Calculated properties

DFT (PBEsol) run on hydrogen-terminated Si0.5Ge0.5(100) (2×1 reconstruction, one hydrogen atom at each end of every dimer), band of the symmetric N-C stretch of CH3 bonded to N (3 modes per cell) at the reacting site after the step Si-H* + Hf(NMe2)4 → Si-Hf(NMe2)3* + HNMe2, computational cell 1.2 nm² in area (remark: one random arrangement of the alloy; the product may have lower forms) finished: intensity-weighted average harmonic wavenumber = 952 cm-1
r2SCAN molecular dynamics run on rearranged form of amorphous Al2O3 with F, then modified (O replaced by 2 F: 0.9 per nm²), recoil ejection of AlF2 from the surface, COM kick to AlF2 along the outward normal, E_recoil = 15.64 eV, 2 Al-O bonds to slab, group's Al at depth 1.32 Å from topmost atom, A_cell = 1.11 nm², T = 0 K, one run (remark: a learned potential made the glass) finished: attractive force drawing AlF2 back to the surface after 7.93 fs = 3.20 eV/Å, attractive force drawing AlF2 back to the surface after 16 fs = 3.68 eV/Å, attractive force drawing AlF2 back to the surface after 24.36 fs = 3.39 eV/Å, attractive force drawing AlF2 back to the surface after 33.17 fs = 3.40 eV/Å, attractive force drawing AlF2 back to the surface after 42.67 fs = 3.51 eV/Å, attractive force drawing AlF2 back to the surface after 55.31 fs = 3.98 eV/Å
r2SCAN+rVV10//rev-vdW-DF2 run on the reaction Rh(acac)(cod)* → Rh(cyclo[CH2CH2CHCHCH2CHCHCH])(acac)* + H* on Rh(111) precovered with 5.7 CO per nm², 1.57 nm² cell, acac: acetylacetonate, cod: 1,5-cyclooctadiene (remark: the same calculation in rev-vdW-DF2 missed its lab check on clean surfaces' barriers; any barrier to entering the layer is left out; the slab's lower magnetic state isn't used) finished: TS energy vs. gas-phase reactant = -3.05 eV
DD-PBE0 on HSE06 geometries run on monoclinic ZrO2 in P21/c, fluorine–niobium defect pair (F_{O}–Nb_{Zr}), charge +1, spin 1/2, on the O site with 3 Zr at a mean 2.09 Å, about C1 symmetry, nucleus: Zr with 7 O at 2.05 to 2.29 Å, 3.37 Å from the atom with the most spin (remark: not checked against measurements) finished: C_Q(⁹¹Zr) = -25.7 MHz
RPBE on rescaled rev-vdW-DF2 geometries run on outward migration of oxygen at the Ir(211) stepped surface, O coverage 15.1 nm⁻² (11 per cell), least strongly bound atom, lowest-energy site at depth 2.15–4.3 Å → lowest-energy subsurface site at depth ≤ 2.15 Å, others stay on the surface (remark: not checked against measurements) finished: overall classical barrier height (ZPE excluded) = 1.60 eV
HISS + transition-state theory with r2SCAN prefactors run on amorphous indium zinc oxide (In:Zn = 2:1 in atomic ratio) with interstitial hydrogen, structure 6, 168 atoms per cell (remark: a learned potential made the glass; the activation energy is too high, to judge by measurements; corrected for the glass's own relaxation) finished: log10 of the defect diffusivity in cm²/s, charge +1, 300 °C = -10.6, log10 of the defect diffusivity in cm²/s, charge +1, 400 °C = -9.3
r2SCAN+rVV10 run on polar orthorhombic Hf0.5Zr0.5O2(111) thin film (space group Pca2_1) with rhodium (111) top and bottom electrodes shorted together, 6 cation planes thick, ordered alloy, fcc Rh strained to fit the film, abrupt single-domain model, polarization counted from cubic fluorite, with 1/2 N added for each outermost cation at its top interface, polarized away from the top interface, at the interface that the polarization points toward (remark: not checked against measurements) finished: areal density of Hf(film)–Rh(electrode) contacts = 13.3 per nm², minimum distance between Hf in the film and Rh in the electrode = 2.93 Å, mean contact distance between the film's hafnium and the electrode's rhodium atoms = 3.27 Å
r2SCAN+rVV10 run on clean Ge(001)-2×1, reaction Si2H6(g) → Si2H5* + H* (dissociative adsorption; Si2H5 goes to the P atom and H to the Ge atom) at the two atoms of one dimer (bare Ge and bare P), 2.56 nm² cell (remark: not checked against measurements) finished: adsorption energy of the reactant before it reacts (negative values mean binding) = -0.52 eV, E_rxn (product vs. separated reactants) = -1.50 eV
transition-state theory on HSE06-D3(BJ)//r2SCAN+rVV10 with a ωB97M-V cluster correction run on Si(100)-(2×1) fully covered by NH2–Si–Si–H dimers, all oriented the same way within the row, etch step (*Si)2(*SiH)Si(NH2) + HCl(g) → (*Si)2SiCl(NH2) + *SiH2 (HCl breaking the Si-Si dimer bond), simulation box with 1.18 nm² in-plane area (remark: r2SCAN+rVV10 missed its lab check on barriers; a higher saddle may lie on the way) finished: log base 10 of the number of barrier crossings per second per open site from the gas at 250 °C and 1 Torr = -4.5, log base 10 of the number of barrier crossings per second per open site from the gas at 600 °C and 1 Torr = -1.4
ωB97X-D3(BJ) run on product complex of the gas-phase reaction Ru(cyclo[CHCHCHCHN])(EtCp) + Si(OH)3(Si(OH)3) → Ru(Si(OH)3)(EtCp) + Si(OH)3(cyclo[NCHCHCHCH]), singlet; second reactant: a molecular model of an oxygen vacancy, which is an Si-Si bond; surface modeled: silica finished: Ru-N bond length (bond that breaks during the reaction) = 3.04 Å, MBO of the Ru–N bond that breaks in the reaction = 0.00, internuclear distance R(Si-Si) of the bond that undergoes scission = 3.79 Å, Mayer index for the Si–Si bond that undergoes scission = 0.00, Ru-Si bond distance (bond that forms during the reaction) = 2.32 Å, MBO of the Ru–Si bond that forms in the reaction = 0.98
HSE06-D3(BJ)//r2SCAN+rVV10 run on CaF2(111), reaction Ca* + 2 F* + SiH4(g) → Ca vacancy + CaHF(g) + SiH3F(g) at a top Ca atom (originally bonded to 7 F), periodic surface cell, 1.52 nm² in area (remark: r2SCAN+rVV10 missed its lab check on which materials etch) finished: overall reaction energy, normalized per atom removed = 7.55 eV
RPBE ΔSCF on r2SCAN+rVV10 geometries run on adsorbate-free Cu (100) facet, N atom (in H3N2; bonded to 2 H and N, and to Cu of the surface) of the adsorbed product of the step N2H4 → NHNH2* + H* (N2H4 dissociates at a bond to H), surface coverage 0.99 nm⁻² (remark: the product may have lower forms) finished: N 1s BE (vs. E_F, one-point calibration to experiment) = 400.35 eV